Relaxed structures from a DFT study of interstitial O near the interface of amorphous Al2O3 on amorphous In3GaZn2O8

They can include metastable forms and reference structures, such as a clean host or a free molecule. Learned potentials proposed many of the starting structures, and made any amorphous part.

A periodic cell (Al52Ga10In30O159Zn20, charge +2), relaxed in r2SCAN:
271
Lattice="11 0 0 0 11 0 0 0 26.1985" pbc="T T T"
O 0.381 10.115 0.215
In 8.317 3.488 0.349
O 7.567 9.45 0.267
In 2.578 3.76 0.606
O 5.612 7.126 0.639
Zn 6.893 0.187 0.809
Zn 3.581 0.367 0.767
Ga 5.781 5.239 1.045
O 6.016 3.173 1.144
O 9.259 5.145 1.101
In 3.532 7.453 1.109
In 9.425 9.162 1.132
O 1.378 7.764 1.195
O 3.898 5.211 1.413
In 0.09 6.103 1.367
Zn 0.074 2.434 1.571
O 3.307 9.694 1.73
O 9.21 2.29 1.787
O 3.325 2.052 1.91
Zn 1.372 9.753 1.961
O 1.085 3.968 2.235
O 9.438 7.503 2.442
O 5.867 0.086 2.468
O 0.876 0.834 2.58
O 8.878 10.564 2.619
In 5.394 2.104 2.775
O 6.548 5.588 2.794
Zn 8.48 5.722 2.773
O 4.038 7.277 3.172
Zn 4.193 5.105 3.384
Ga 10.366 0.135 3.529
Ga 2.369 1.59 3.466
Zn 8.934 2.737 3.616
O 0.593 6.53 3.641
O 0.248 9.455 3.622
In 4.311 9.5 3.562
O 7.227 1.961 3.987
Ga 10.188 7.734 4.133
O 4.739 3.443 4.184
In 0.717 4.464 4.227
O 9.543 4.508 4.17
Zn 2.389 7.108 4.242
In 7.265 10.714 4.175
O 3.506 0.376 4.292
O 6.147 8.948 4.293
In 6.343 6.893 4.555
O 10.125 1.487 4.731
O 2.736 5.267 4.734
O 1.741 2.611 4.898
O 8.498 7.086 5.032
O 2.966 8.704 5.201
Zn 1.206 9.464 5.326
O 8.783 10.169 5.619
In 6.258 2.828 5.652
O 6.759 4.965 5.72
O 10.808 8.141 5.894
O 6.266 0.53 6.002
Zn 4.214 0.549 6.072
In 8.831 4.987 6.12
In 3.02 3.976 6.273
O 5.099 6.934 6.286
Zn 1.065 1.595 6.446
O 0.742 4.968 6.432
In 9.106 1.026 6.528
O 4.414 2.437 6.632
O 8.113 2.921 6.798
In 8.815 8.418 6.843
O 1.359 10.665 6.763
O 10.698 4.074 6.963
In 3.868 8.313 7.133
Zn 0.353 6.75 7.182
Zn 5.763 5.485 7.328
O 9.403 6.432 7.63
O 4.242 10.349 7.645
O 2.011 2.777 7.729
O 10.726 1.389 7.781
O 1.785 7.894 7.884
O 7.112 8.744 8.008
In 6.357 10.767 8.009
O 4.077 4.745 8.117
Ga 0.915 9.617 8.2
O 8.261 0.582 8.415
In 3.912 2.557 8.711
O 10.161 9.2 8.736
O 5.858 1.728 8.927
In 7.67 2.794 8.896
O 6.776 4.864 8.896
In 0.281 3.054 9.03
Zn 8.624 5.613 9.244
O 4.3 8.079 9.271
O 9.367 3.849 9.676
Zn 2.289 7.546 9.806
O 1.737 9.76 9.855
In 3.883 10.165 9.908
O 3.176 1.139 10.046
In 6.53 8.205 9.956
In 4.8 5.212 10.087
In 9.219 0.106 10.173
O 6.012 10.241 10.196
O 1.786 3.737 10.346
Ga 10.152 8.097 10.296
O 8.5 7.222 10.371
O 10.728 1.469 10.491
O 0.525 6.931 10.535
Zn 1.37 0.51 10.679
O 4.593 3.263 10.736
Zn 5.896 1.644 10.944
O 7.878 1.681 10.889
O 3.181 6.323 11.066
O 6 6.519 11.164
Ga 2.935 2.728 11.537
O 9.84 9.543 11.485
In 9.238 2.918 11.835
In 1.391 5.33 11.8
O 3.72 9.561 12.025
Zn 7.898 6.369 12.111
O 2.041 1.294 12.338
In 4.465 7.49 12.315
O 10.824 4.03 12.383
O 7.925 4.514 12.537
O 5.251 1.234 12.703
O 6.22 8.611 12.662
O 2.859 4.076 12.825
Zn 5.482 10.363 12.829
O 9.978 1.413 13.315
Ga 9.9 8.988 13.274
O 8.672 7.592 13.437
Ga 0.793 1.439 13.635
O 0.602 8.391 13.689
In 2.425 9.492 13.652
O 0.906 5.68 13.973
O 3.367 7.546 14.003
Al 10.939 4.245 14.112
Ga 5.856 2.084 14.199
O 5.649 3.927 14.194
Al 7.518 4.234 14.24
Zn 3.807 4.486 14.364
O 7.664 2.432 14.456
In 7.127 8.502 14.579
O 1.273 10.955 14.598
O 0.912 2.912 14.725
O 6.33 10.456 14.656
O 9.379 9.927 14.803
O 9.409 4.528 14.935
Al 0.736 7.102 14.913
In 9.095 1.088 15.219
O 7.256 5.725 15.313
O 3.046 9.403 15.712
O 10.182 7.258 15.811
O 5.21 1.583 15.91
O 4.027 5.781 15.888
Al 8.955 5.961 15.915
Al 3.618 7.651 15.854
O 5.602 7.696 15.929
O 1.891 6.897 16.203
Al 6.107 0.073 16.278
O 2.986 3.542 16.262
Al 9.75 8.961 16.29
Al 1.8 10.533 16.287
Al 5.753 5.864 16.371
Al 1.196 2.657 16.49
O 8.062 8.479 16.612
O 10.36 2.081 16.676
Al 2.35 5.21 16.687
O 7.788 0.407 16.786
O 2.03 1.161 16.882
Al 4.515 2.883 16.946
O 0.26 9.722 16.943
O 0.621 4.322 17.059
O 5.725 4.188 17.194
Al 9.755 3.574 17.44
O 5.474 9.86 17.389
O 8.868 5.151 17.485
Al 6.52 8.289 17.483
O 8.018 2.882 17.853
O 3.833 7.771 17.851
O 6.607 6.418 17.953
Al 7.25 4.466 18.102
O 2.566 10.268 18.212
Al 7.891 1.222 18.354
O 4.185 2.045 18.442
O 2.529 5.319 18.44
Al 4.07 9.421 18.351
Al 2.519 1.146 18.711
Al 0.807 9.626 18.68
O 1.401 2.581 18.825
Al 2.697 6.978 18.941
Al 1.102 4.379 19.089
O 6.449 0.606 19.185
O 10.164 3.503 19.229
O 1.305 8.003 19.164
O 6.812 8.566 19.241
O 10.133 9.1 19.295
O 9.307 0.889 19.375
O 0.023 5.749 19.51
O 0.768 0.213 19.576
Al 10.865 1.86 19.563
Al 7.199 6.834 19.68
Al 5.049 1.561 19.948
O 7.488 4.763 19.865
Al 10.648 7.452 19.922
Al 9.408 5.046 20.029
O 8.909 6.824 20.06
O 4.516 9.386 20.146
Al 6.367 10.009 20.302
Al 9.462 10.364 20.282
O 3.341 0.896 20.396
O 3.427 6.804 20.532
O 5.892 2.864 20.936
O 1.847 4.312 20.883
O 5.92 6.42 20.865
O 7.956 10.219 21.097
O 0.418 1.914 21.299
Al 6.11 4.671 21.3
Al 4.809 7.789 21.29
O 5.547 0.388 21.412
Al 0.935 0.198 21.474
Al 3.78 10.506 21.493
Al 2.947 5.504 21.611
O 0.152 7.438 21.64
O 2.07 9.839 21.568
O 9.768 4.668 21.731
O 10.4 10.403 21.757
O 6.15 8.794 21.972
Al 1.393 3.097 22.081
O 4.358 4.587 22.195
Al 6.44 1.725 22.255
Al 1.712 8.173 22.412
Al 0.133 5.756 22.571
O 3.624 8.27 22.598
O 8.132 2.166 22.704
Al 7.562 9.512 22.663
O 7.16 4.798 22.814
O 1.907 6.323 22.774
Al 8.722 3.9 22.935
O 2.784 2.399 22.979
O 0.695 4.066 23.318
O 3.959 10.897 23.324
O 0.998 0.42 23.456
Al 4.139 3.41 23.508
O 8.995 8.867 23.487
Al 10.461 9.984 23.45
O 7.037 10.985 23.645
O 5.584 2.379 23.683
Al 2.637 0.872 23.889
O 0.75 8.799 23.89
O 10.095 5.973 23.967
O 5.02 6.403 24.099
Al 8.36 1.218 24.236
Al 6.571 5.724 24.234
Al 4.139 7.862 24.219
Al 5.38 10.744 24.373
Al 9.299 7.389 24.489
O 9.802 0.274 24.584
O 9.294 3.505 24.585
O 7.587 7.072 24.846
O 5.379 9.046 24.84
Al 0.006 4.016 24.919
O 4.017 3.392 25.289
Al 0.493 0.675 25.35
O 2.821 8.028 25.363
O 2.319 0.732 25.574
Al 5.689 2.581 25.592
O 6.604 4.567 25.573
O 7.46 1.74 25.67
Al 1.036 8.441 25.657
O 5.178 0.741 25.838
O 0.365 2.413 25.816
Al 6.568 8.168 25.83
O 10.264 7.815 25.906
O 1.04 5.009 25.976

A periodic cell (Al52Ga10In30O159Zn20, charge +2), relaxed in r2SCAN:
271
Lattice="11 0 0 0 11 0 0 0 26.1985" pbc="T T T"
O 0.343 10.075 0.221
In 8.268 3.5 0.331
O 7.535 9.443 0.26
In 2.54 3.714 0.61
O 5.545 7.125 0.651
Zn 6.9 0.199 0.797
Zn 3.58 0.299 0.768
O 5.959 3.17 1.133
O 9.222 5.144 1.061
Ga 5.719 5.224 1.054
In 3.479 7.427 1.145
In 9.4 9.136 1.094
O 1.332 7.74 1.203
In 0.053 6.074 1.349
O 3.831 5.191 1.428
Zn 0.047 2.326 1.585
O 9.173 2.249 1.707
O 3.27 9.642 1.766
O 3.28 1.99 1.901
Zn 1.327 9.718 1.987
O 1.054 3.873 2.228
O 5.841 0.075 2.433
O 9.434 7.486 2.409
O 0.857 0.747 2.608
O 8.847 10.532 2.584
Zn 8.431 5.74 2.718
In 5.327 2.084 2.751
O 6.518 5.597 2.762
O 3.971 7.203 3.243
Zn 4.033 5.089 3.418
Ga 2.344 1.545 3.478
Zn 8.853 2.731 3.513
Ga 10.31 0.062 3.562
O 0.552 6.453 3.633
In 4.237 9.468 3.61
O 0.212 9.398 3.669
O 7.155 1.964 3.934
O 9.441 4.498 4.078
Ga 10.18 7.69 4.111
In 7.235 10.703 4.13
O 4.669 3.45 4.15
In 0.648 4.36 4.198
O 3.533 0.374 4.312
Zn 2.307 7.078 4.336
O 6.095 8.949 4.294
In 6.249 6.885 4.508
O 10.046 1.523 4.608
O 1.753 2.567 4.907
O 2.58 5.222 4.852
O 8.456 7.106 4.989
O 2.882 8.715 5.238
Zn 1.116 9.452 5.431
O 8.841 10.187 5.533
In 6.236 2.89 5.583
O 6.684 5.013 5.655
O 10.799 8.02 5.912
O 6.345 0.534 5.999
In 8.754 5.061 6.019
Zn 4.298 0.567 6.068
O 10.94 4.395 6.306
O 5.061 6.939 6.283
In 9.087 1.096 6.424
In 2.993 3.929 6.359
Zn 1.119 1.566 6.484
O 4.473 2.448 6.632
O 8.061 3.008 6.717
In 8.815 8.424 6.774
O 0.979 10.685 6.867
In 3.869 8.328 7.138
O 0.857 4.9 7.247
Zn 5.756 5.495 7.325
O 10.55 2.233 7.394
Zn 0.296 6.779 7.358
O 9.339 6.383 7.608
O 4.278 10.361 7.634
O 2.126 2.61 7.82
O 1.797 7.903 7.925
O 7.148 8.748 7.951
In 6.443 10.78 7.996
O 4.094 4.722 8.137
O 8.396 0.594 8.349
Ga 0.913 9.584 8.305
In 4.036 2.533 8.74
In 7.785 2.801 8.835
O 10.165 9.142 8.8
O 5.978 1.722 8.925
O 6.796 4.86 8.883
In 0.408 3.123 9.101
Zn 8.618 5.603 9.259
O 4.376 8.064 9.251
O 9.434 3.865 9.709
Zn 2.309 7.566 9.852
In 6.572 8.169 9.89
O 1.839 9.715 9.896
In 3.997 10.122 9.909
O 3.369 1.097 10.113
O 10.93 1.272 10.098
In 4.812 5.228 10.087
In 9.262 0.081 10.169
O 6.132 10.217 10.168
O 1.886 3.78 10.391
O 8.508 7.208 10.391
Ga 10.156 8.071 10.365
O 0.535 6.912 10.566
Zn 1.554 0.512 10.663
O 4.675 3.275 10.748
Zn 5.976 1.621 10.932
O 7.98 1.674 10.862
O 3.207 6.351 11.081
O 6.02 6.532 11.158
O 9.857 9.545 11.518
Ga 3.035 2.788 11.588
In 1.427 5.338 11.843
In 9.169 2.993 11.9
O 3.769 9.561 12.039
Zn 7.872 6.428 12.147
O 2.058 1.367 12.311
In 4.506 7.487 12.337
O 10.845 3.995 12.39
O 7.906 4.568 12.572
O 5.316 1.24 12.693
O 6.252 8.6 12.705
O 2.919 4.125 12.857
Zn 5.509 10.361 12.86
O 9.996 1.393 13.255
Ga 9.918 9.007 13.306
O 8.7 7.603 13.475
Ga 0.805 1.458 13.611
O 0.617 8.401 13.711
In 2.45 9.478 13.653
O 0.884 5.694 13.976
O 3.387 7.538 14.014
Al 10.942 4.247 14.121
Ga 5.886 2.087 14.204
O 5.671 3.927 14.239
Al 7.515 4.256 14.272
O 7.705 2.443 14.414
Zn 3.836 4.51 14.405
In 7.144 8.512 14.611
O 1.312 10.974 14.569
O 0.911 2.911 14.724
O 6.347 10.47 14.676
O 9.398 9.945 14.829
Al 0.735 7.11 14.931
O 9.414 4.536 14.957
In 9.118 1.094 15.202
O 7.266 5.746 15.339
O 3.054 9.407 15.716
O 10.19 7.274 15.84
O 5.233 1.596 15.914
O 4.038 5.795 15.921
Al 8.966 5.976 15.937
Al 3.626 7.656 15.869
O 5.608 7.709 15.949
O 1.898 6.899 16.209
Al 6.121 0.085 16.296
O 2.993 3.552 16.268
Al 9.758 8.978 16.32
Al 1.811 10.546 16.273
Al 5.761 5.881 16.398
Al 1.204 2.663 16.487
O 8.069 8.496 16.635
O 10.365 2.084 16.669
Al 2.354 5.215 16.701
O 7.805 0.423 16.783
O 2.04 1.169 16.873
Al 4.527 2.895 16.947
O 0.277 9.74 16.937
O 0.626 4.329 17.049
O 5.732 4.2 17.209
Al 9.761 3.581 17.428
O 5.478 9.87 17.401
O 8.877 5.163 17.505
Al 6.524 8.302 17.501
O 8.025 2.895 17.846
O 3.832 7.778 17.863
O 6.612 6.431 17.97
Al 7.255 4.474 18.114
O 2.573 10.282 18.213
Al 7.899 1.236 18.35
O 4.191 2.056 18.439
Al 4.07 9.43 18.358
O 2.526 5.324 18.453
Al 2.529 1.158 18.705
Al 0.816 9.639 18.676
O 1.405 2.585 18.819
Al 2.693 6.985 18.952
Al 1.095 4.382 19.094
O 6.452 0.623 19.176
O 10.175 3.509 19.214
O 1.305 8.016 19.165
O 6.808 8.576 19.256
O 10.127 9.107 19.27
O 9.309 0.896 19.372
O 0.02 5.762 19.491
O 0.766 0.217 19.576
Al 10.867 1.863 19.559
Al 7.194 6.843 19.697
Al 5.054 1.579 19.948
O 7.485 4.774 19.873
Al 10.643 7.462 19.911
Al 9.407 5.052 20.006
O 8.907 6.832 20.06
O 4.509 9.395 20.151
Al 6.36 10.025 20.302
Al 9.455 10.365 20.271
O 3.341 0.914 20.39
O 3.412 6.81 20.547
O 5.885 2.878 20.942
O 1.826 4.317 20.893
O 5.912 6.43 20.879
O 7.951 10.225 21.092
O 0.408 1.912 21.297
Al 6.105 4.678 21.312
Al 4.795 7.797 21.308
O 5.549 0.405 21.4
Al 0.925 0.197 21.476
Al 3.776 10.528 21.48
Al 2.926 5.51 21.623
O 0.142 7.445 21.631
O 2.07 9.845 21.564
O 9.785 4.644 21.69
O 10.393 10.389 21.746
O 6.13 8.814 21.985
Al 1.368 3.098 22.087
O 4.338 4.592 22.201
Al 6.443 1.736 22.265
Al 1.698 8.177 22.41
Al 0.094 5.752 22.564
O 3.599 8.254 22.615
O 8.126 2.211 22.697
Al 7.544 9.54 22.664
O 7.156 4.822 22.825
O 1.866 6.317 22.784
O 2.757 2.397 22.988
Al 8.745 3.963 22.953
O 0.66 4.058 23.332
O 3.961 10.903 23.302
O 0.986 0.417 23.446
Al 10.432 9.973 23.439
Al 4.115 3.41 23.508
O 8.965 8.871 23.484
O 7.028 0.02 23.631
O 5.562 2.39 23.681
Al 2.63 0.855 23.884
O 9.923 5.938 23.866
O 0.731 8.8 23.885
O 4.982 6.396 24.11
Al 8.386 1.288 24.235
Al 6.538 5.733 24.24
Al 4.106 7.857 24.239
Al 5.375 10.746 24.362
Al 9.236 7.379 24.468
O 9.792 0.272 24.578
O 9.306 3.415 24.59
O 5.341 9.052 24.846
Al 0.023 3.895 24.943
O 7.535 7.084 24.864
Al 0.497 0.612 25.342
O 3.978 3.374 25.29
O 2.786 8.006 25.382
O 2.319 0.622 25.562
Al 5.652 2.563 25.586
O 6.571 4.575 25.577
O 7.426 1.746 25.659
Al 1.008 8.416 25.652
O 5.153 0.733 25.829
O 0.419 2.342 25.831
Al 6.514 8.169 25.849
O 10.245 7.771 25.865
O 0.994 4.965 25.973

A periodic cell (Al52Ga10In30O159Zn20, charge +2), relaxed in r2SCAN:
271
Lattice="11 0 0 0 11 0 0 0 26.1985" pbc="T T T"
O 7.547 9.437 0.241
O 0.363 10.128 0.208
In 8.291 3.499 0.324
In 2.573 3.656 0.624
O 5.577 7.099 0.642
Zn 3.6 0.271 0.728
Zn 6.881 0.186 0.772
O 5.985 3.155 1.131
O 9.223 5.141 1.126
Ga 5.727 5.198 1.051
In 3.51 7.427 1.143
In 9.42 9.237 1.076
O 1.365 7.816 1.201
In 10.951 6.269 1.269
O 3.834 5.181 1.422
Zn 0.049 2.28 1.552
O 9.189 2.273 1.717
O 3.303 9.627 1.735
O 3.369 1.928 1.819
Zn 1.359 9.784 1.992
O 5.862 0.053 2.427
O 9.4 7.548 2.38
O 1.343 3.441 2.469
O 0.869 0.712 2.624
O 8.856 10.576 2.586
In 5.33 2.06 2.741
Zn 8.406 5.776 2.746
O 6.504 5.574 2.769
O 4.002 7.2 3.248
Ga 2.297 1.754 3.396
Zn 4.011 5.067 3.409
Zn 8.857 2.746 3.515
O 0.549 6.442 3.546
Ga 10.325 0.07 3.578
In 4.215 9.558 3.599
O 0.2 9.39 3.657
O 7.155 1.978 3.941
O 4.584 3.402 4.134
Ga 10.175 7.701 4.068
In 7.235 10.681 4.096
In 0.654 4.389 4.207
O 9.492 4.49 4.152
O 3.513 0.478 4.256
Zn 2.307 7.105 4.284
O 6.043 8.977 4.319
In 6.141 6.904 4.468
O 10.05 1.527 4.642
O 2.589 5.268 4.873
O 8.409 7.087 4.933
O 1.728 2.583 4.998
O 2.841 8.758 5.2
Zn 1.074 9.478 5.43
O 8.837 10.169 5.496
In 6.164 2.874 5.573
O 6.572 4.994 5.611
O 10.778 8 5.858
Zn 4.285 0.546 6.018
O 6.378 0.546 5.994
In 8.61 5.084 5.973
In 8.951 1.114 6.346
In 2.97 3.901 6.349
O 5.035 6.95 6.282
Zn 1.205 1.524 6.528
O 0.591 4.728 6.481
O 4.419 2.405 6.65
O 7.979 3.003 6.718
In 8.818 8.403 6.745
O 0.833 10.703 6.888
O 10.421 4.029 7.086
In 3.822 8.325 7.106
Zn 0.317 6.648 7.181
O 10.572 2.609 7.27
Zn 5.709 5.494 7.323
O 9.351 6.339 7.549
O 4.271 10.35 7.583
O 2.047 2.654 7.888
O 1.729 7.839 7.862
O 7.16 8.747 7.912
In 6.443 10.771 7.982
O 4.062 4.693 8.131
O 8.443 0.647 8.305
Ga 0.852 9.538 8.303
In 3.993 2.495 8.756
O 10.111 9.103 8.794
O 5.96 1.688 8.922
In 7.736 2.8 8.853
O 6.806 4.852 8.853
Zn 8.654 5.553 9.235
O 4.369 8.037 9.198
In 0.407 3.002 9.325
O 9.427 3.789 9.742
Zn 2.26 7.526 9.819
In 6.56 8.115 9.828
O 10.997 1.057 9.923
O 1.842 9.617 9.855
In 4.006 10.067 9.886
O 3.374 1.025 10.096
In 4.769 5.2 10.085
O 6.152 10.174 10.124
In 9.242 0.032 10.154
O 1.926 3.766 10.442
O 8.488 7.157 10.358
Ga 10.133 8.021 10.358
O 0.498 6.845 10.549
Zn 1.592 0.387 10.71
O 4.672 3.242 10.741
Zn 5.956 1.554 10.925
O 7.977 1.619 10.865
O 3.183 6.347 11.062
O 5.992 6.512 11.119
O 9.849 9.5 11.508
Ga 3.07 2.767 11.651
In 1.43 5.323 11.869
In 9.076 2.947 12.006
O 3.74 9.534 12.017
Zn 7.832 6.439 12.139
O 2.049 1.35 12.304
In 4.494 7.474 12.322
O 10.824 3.925 12.37
O 7.856 4.573 12.571
O 5.286 1.222 12.69
O 6.243 8.559 12.705
O 2.933 4.125 12.881
Zn 5.496 10.332 12.864
O 10.002 1.341 13.255
Ga 9.914 8.979 13.304
O 8.699 7.579 13.475
Ga 0.811 1.433 13.619
O 0.619 8.379 13.704
In 2.455 9.448 13.66
O 0.847 5.673 13.952
O 3.39 7.509 14.015
Al 10.925 4.214 14.102
Ga 5.89 2.052 14.198
O 7.725 2.42 14.339
O 5.67 3.891 14.273
Al 7.495 4.251 14.277
Zn 3.846 4.506 14.426
In 7.133 8.494 14.605
O 1.326 10.953 14.575
O 0.9 2.892 14.725
O 6.354 10.459 14.682
O 9.412 9.927 14.828
O 9.395 4.52 14.924
Al 0.732 7.084 14.922
In 9.121 1.073 15.208
O 7.258 5.734 15.344
O 3.056 9.382 15.721
O 10.192 7.252 15.833
O 5.253 1.583 15.92
O 4.045 5.776 15.944
Al 8.966 5.956 15.922
Al 3.628 7.632 15.872
O 5.611 7.693 15.962
O 1.898 6.865 16.195
Al 6.132 0.066 16.301
O 2.994 3.532 16.28
Al 9.765 8.955 16.316
Al 1.817 10.526 16.282
Al 5.767 5.869 16.419
Al 1.202 2.65 16.488
O 8.075 8.486 16.631
O 10.361 2.076 16.676
Al 2.354 5.193 16.717
O 7.814 0.416 16.787
O 2.028 1.153 16.883
O 0.282 9.717 16.945
Al 4.538 2.883 16.95
O 0.625 4.311 17.058
O 5.742 4.188 17.231
O 5.487 9.855 17.408
Al 9.773 3.572 17.456
O 8.882 5.146 17.488
Al 6.538 8.29 17.504
O 8.035 2.883 17.862
O 3.83 7.761 17.866
O 6.63 6.419 17.983
Al 7.273 4.465 18.126
O 2.578 10.266 18.213
Al 7.911 1.224 18.357
O 4.196 2.034 18.437
Al 4.075 9.412 18.356
O 2.528 5.311 18.466
Al 2.528 1.144 18.71
Al 0.823 9.621 18.685
O 1.414 2.581 18.839
Al 2.701 6.97 18.965
Al 1.099 4.378 19.119
O 6.465 0.605 19.18
O 10.177 3.501 19.247
O 1.319 8.004 19.183
O 6.831 8.567 19.256
O 10.143 9.09 19.289
O 9.321 0.885 19.38
O 0.02 5.752 19.505
O 0.779 0.211 19.579
Al 10.878 1.857 19.573
Al 7.219 6.839 19.706
Al 5.059 1.555 19.941
O 7.513 4.757 19.887
Al 10.664 7.447 19.952
Al 9.428 5.051 20.06
O 8.918 6.827 20.107
O 4.526 9.377 20.148
Al 6.376 10.011 20.303
Al 9.469 10.354 20.274
O 3.356 0.888 20.39
O 3.433 6.795 20.553
O 5.902 2.861 20.926
O 1.83 4.323 20.919
O 5.93 6.414 20.874
O 7.967 10.213 21.097
O 0.42 1.913 21.309
Al 6.12 4.665 21.302
Al 4.816 7.781 21.299
O 5.563 0.385 21.406
Al 0.941 0.195 21.473
Al 3.783 10.495 21.482
Al 2.952 5.503 21.642
O 2.075 9.835 21.566
O 0.173 7.429 21.663
O 10.406 10.395 21.748
O 9.803 4.661 21.764
O 6.158 8.786 21.976
Al 1.385 3.095 22.108
Al 6.444 1.729 22.244
O 4.369 4.575 22.193
Al 1.722 8.158 22.411
Al 0.175 5.764 22.601
O 3.633 8.273 22.603
O 8.137 2.152 22.71
Al 7.574 9.493 22.654
O 7.177 4.786 22.816
O 1.946 6.32 22.83
Al 8.736 3.881 22.94
O 2.792 2.38 22.967
O 3.972 10.883 23.303
O 0.999 0.426 23.44
O 0.736 4.063 23.378
Al 10.462 9.963 23.431
Al 4.138 3.398 23.499
O 9.003 8.843 23.479
O 7.046 10.954 23.644
O 5.586 2.374 23.672
Al 2.65 0.851 23.87
O 0.768 8.815 23.895
O 10.149 5.968 24.018
O 5.023 6.387 24.09
Al 8.349 1.184 24.229
Al 6.57 5.707 24.23
Al 4.126 7.833 24.222
Al 5.386 10.705 24.351
Al 9.299 7.373 24.48
O 9.8 0.252 24.569
O 9.306 3.509 24.597
O 5.366 9.018 24.84
O 7.591 7.048 24.855
Al 0.01 4.008 24.961
Al 0.504 0.655 25.309
O 4.002 3.37 25.279
O 2.82 8.004 25.379
O 2.328 0.658 25.548
Al 5.674 2.556 25.578
O 6.582 4.553 25.57
O 7.45 1.731 25.652
Al 1.062 8.481 25.654
O 5.18 0.712 25.804
O 0.401 2.378 25.81
Al 6.549 8.137 25.833
O 10.267 7.826 25.898
O 0.969 4.923 26.169
